Relaxed structures from a DFT study of atomic O adsorbed on Ir(100)

They can include metastable forms and reference structures, such as a clean host or a free molecule. Learned potentials proposed many of the starting structures, and made any amorphous part.

A slab (Ir80O), relaxed in rev-vdW-DF2 with the first 48 atoms held:
81
Lattice="10.9144 0 0 0 10.9144 0 0 0 22.5" pbc="T T F"
Ir 0 0 6
Ir 2.729 0 6
Ir 5.457 0 6
Ir 8.186 0 6
Ir 0 2.729 6
Ir 2.729 2.729 6
Ir 5.457 2.729 6
Ir 8.186 2.729 6
Ir 0 5.457 6
Ir 2.729 5.457 6
Ir 5.457 5.457 6
Ir 8.186 5.457 6
Ir 0 8.186 6
Ir 2.729 8.186 6
Ir 5.457 8.186 6
Ir 8.186 8.186 6
Ir 1.364 1.364 7.929
Ir 4.093 1.364 7.929
Ir 6.822 1.364 7.929
Ir 9.55 1.364 7.929
Ir 1.364 4.093 7.929
Ir 4.093 4.093 7.929
Ir 6.822 4.093 7.929
Ir 9.55 4.093 7.929
Ir 1.364 6.822 7.929
Ir 4.093 6.822 7.929
Ir 6.822 6.822 7.929
Ir 9.55 6.822 7.929
Ir 1.364 9.55 7.929
Ir 4.093 9.55 7.929
Ir 6.822 9.55 7.929
Ir 9.55 9.55 7.929
Ir 0 0 9.859
Ir 2.729 0 9.859
Ir 5.457 0 9.859
Ir 8.186 0 9.859
Ir 0 2.729 9.859
Ir 2.729 2.729 9.859
Ir 5.457 2.729 9.859
Ir 8.186 2.729 9.859
Ir 0 5.457 9.859
Ir 2.729 5.457 9.859
Ir 5.457 5.457 9.859
Ir 8.186 5.457 9.859
Ir 0 8.186 9.859
Ir 2.729 8.186 9.859
Ir 5.457 8.186 9.859
Ir 8.186 8.186 9.859
Ir 1.35 1.377 11.836
Ir 4.093 1.365 11.82
Ir 6.834 1.377 11.835
Ir 9.549 1.359 11.832
Ir 1.35 4.08 11.836
Ir 4.092 4.093 11.82
Ir 6.834 4.08 11.836
Ir 9.549 4.099 11.832
Ir 1.373 6.819 11.8
Ir 4.092 6.819 11.813
Ir 6.812 6.819 11.8
Ir 9.55 6.823 11.806
Ir 9.55 9.549 11.806
Ir 1.373 9.553 11.8
Ir 4.092 9.552 11.813
Ir 6.812 9.553 11.801
Ir 2.73 2.729 13.636
Ir 5.457 2.729 13.636
Ir 0.007 5.498 13.633
Ir 2.729 5.465 13.638
Ir 5.457 5.465 13.638
Ir 8.179 5.499 13.633
Ir 0.001 8.186 13.629
Ir 2.725 8.186 13.629
Ir 5.461 8.186 13.629
Ir 8.185 8.186 13.629
Ir 0.007 10.873 13.634
Ir 2.729 10.907 13.638
Ir 5.457 10.907 13.638
Ir 8.18 10.874 13.633
Ir 0.084 2.728 13.761
Ir 8.103 2.73 13.76
O 9.55 2.728 15.021

A slab (Ir80O), relaxed in rev-vdW-DF2 with the first 48 atoms held:
81
Lattice="10.9144 0 0 0 10.9144 0 0 0 22.5" pbc="T T F"
Ir 0 0 6
Ir 2.729 0 6
Ir 5.457 0 6
Ir 8.186 0 6
Ir 0 2.729 6
Ir 2.729 2.729 6
Ir 5.457 2.729 6
Ir 8.186 2.729 6
Ir 0 5.457 6
Ir 2.729 5.457 6
Ir 5.457 5.457 6
Ir 8.186 5.457 6
Ir 0 8.186 6
Ir 2.729 8.186 6
Ir 5.457 8.186 6
Ir 8.186 8.186 6
Ir 1.364 1.364 7.929
Ir 4.093 1.364 7.929
Ir 6.822 1.364 7.929
Ir 9.55 1.364 7.929
Ir 1.364 4.093 7.929
Ir 4.093 4.093 7.929
Ir 6.822 4.093 7.929
Ir 9.55 4.093 7.929
Ir 1.364 6.822 7.929
Ir 4.093 6.822 7.929
Ir 6.822 6.822 7.929
Ir 9.55 6.822 7.929
Ir 1.364 9.55 7.929
Ir 4.093 9.55 7.929
Ir 6.822 9.55 7.929
Ir 9.55 9.55 7.929
Ir 0 0 9.859
Ir 2.729 0 9.859
Ir 5.457 0 9.859
Ir 8.186 0 9.859
Ir 0 2.729 9.859
Ir 2.729 2.729 9.859
Ir 5.457 2.729 9.859
Ir 8.186 2.729 9.859
Ir 0 5.457 9.859
Ir 2.729 5.457 9.859
Ir 5.457 5.457 9.859
Ir 8.186 5.457 9.859
Ir 0 8.186 9.859
Ir 2.729 8.186 9.859
Ir 5.457 8.186 9.859
Ir 8.186 8.186 9.859
Ir 1.361 1.374 11.801
Ir 4.096 1.375 11.801
Ir 6.834 1.352 11.837
Ir 9.537 1.352 11.837
Ir 1.362 4.093 11.813
Ir 4.095 4.094 11.813
Ir 6.822 4.095 11.821
Ir 9.55 4.094 11.821
Ir 1.362 6.813 11.801
Ir 4.096 6.814 11.801
Ir 6.834 6.837 11.836
Ir 9.538 6.836 11.836
Ir 9.556 9.55 11.833
Ir 1.365 9.551 11.806
Ir 4.092 9.551 11.806
Ir 6.815 9.551 11.832
Ir 0.041 0.005 13.634
Ir 2.728 0 13.629
Ir 5.415 0.006 13.634
Ir 0.007 2.728 13.639
Ir 2.728 2.724 13.63
Ir 5.449 2.729 13.638
Ir 8.186 2.73 13.637
Ir 0.008 5.456 13.638
Ir 2.729 5.46 13.629
Ir 5.449 5.457 13.638
Ir 8.186 5.457 13.636
Ir 0.041 8.178 13.634
Ir 2.729 8.184 13.629
Ir 5.417 8.179 13.633
Ir 8.187 0.082 13.761
Ir 8.186 8.101 13.762
O 8.184 9.549 15.022

A slab (Ir80O), relaxed in rev-vdW-DF2 with the first 48 atoms held:
81
Lattice="10.9144 0 0 0 10.9144 0 0 0 22.5" pbc="T T F"
Ir 0 0 6
Ir 2.729 0 6
Ir 5.457 0 6
Ir 8.186 0 6
Ir 0 2.729 6
Ir 2.729 2.729 6
Ir 5.457 2.729 6
Ir 8.186 2.729 6
Ir 0 5.457 6
Ir 2.729 5.457 6
Ir 5.457 5.457 6
Ir 8.186 5.457 6
Ir 0 8.186 6
Ir 2.729 8.186 6
Ir 5.457 8.186 6
Ir 8.186 8.186 6
Ir 1.364 1.364 7.929
Ir 4.093 1.364 7.929
Ir 6.822 1.364 7.929
Ir 9.55 1.364 7.929
Ir 1.364 4.093 7.929
Ir 4.093 4.093 7.929
Ir 6.822 4.093 7.929
Ir 9.55 4.093 7.929
Ir 1.364 6.822 7.929
Ir 4.093 6.822 7.929
Ir 6.822 6.822 7.929
Ir 9.55 6.822 7.929
Ir 1.364 9.55 7.929
Ir 4.093 9.55 7.929
Ir 6.822 9.55 7.929
Ir 9.55 9.55 7.929
Ir 0 0 9.859
Ir 2.729 0 9.859
Ir 5.457 0 9.859
Ir 8.186 0 9.859
Ir 0 2.729 9.859
Ir 2.729 2.729 9.859
Ir 5.457 2.729 9.859
Ir 8.186 2.729 9.859
Ir 0 5.457 9.859
Ir 2.729 5.457 9.859
Ir 5.457 5.457 9.859
Ir 8.186 5.457 9.859
Ir 0 8.186 9.859
Ir 2.729 8.186 9.859
Ir 5.457 8.186 9.859
Ir 8.186 8.186 9.859
Ir 1.372 1.372 11.808
Ir 4.09 1.365 11.815
Ir 6.812 1.363 11.815
Ir 9.542 1.356 11.783
Ir 1.366 4.094 11.819
Ir 4.099 4.094 11.816
Ir 6.84 4.073 11.848
Ir 9.557 4.101 11.808
Ir 1.365 6.827 11.816
Ir 4.091 6.819 11.814
Ir 6.818 6.807 11.816
Ir 9.551 6.818 11.815
Ir 4.079 9.546 11.816
Ir 6.815 9.543 11.815
Ir 9.549 9.54 11.815
Ir 1.344 9.569 11.848
Ir 2.727 0.006 13.643
Ir 2.735 2.736 13.634
Ir 5.454 2.722 13.641
Ir 0.007 5.463 13.634
Ir 2.735 5.463 13.641
Ir 5.456 5.455 13.642
Ir 8.191 5.455 13.643
Ir 2.726 8.184 13.642
Ir 5.449 8.178 13.637
Ir 8.178 8.163 13.633
Ir 10.908 8.182 13.641
Ir 5.434 10.906 13.633
Ir 8.128 10.857 13.629
Ir 10.861 0.02 13.691
Ir 8.206 2.675 13.691
Ir 0.034 2.762 13.689
O 9.781 1.596 14.816
